Calculated properties

1. amorphous Si3N4 with 4.3 NH2 and 4.3 NH per nm², RuO4 adsorbed on a full inhibitor layer of pivalic acid (bound by tBuCOOH + NH2* → C5H9O2* + NH3; 3.4 per nm²), less one molecule per cell,, 1.16 nm² cell: r2SCAN+rVV10 (remark: one patch of a glass that a learned potential made; the slab has a lower form) shortest distance from the molecule's Ru to an inhibitor's O 3.01 Å, height of the precursor's Ru above the undisturbed layer's top heavy atom -1.7 Å, net Bader charge of the adsorbed molecule -0.18 e